First-principles data

We ran HSE06 on orthorhombic Y4CS2 [Cmmm, orthorhombic] and found that its enthalpy of formation is -1.51 eV per atom.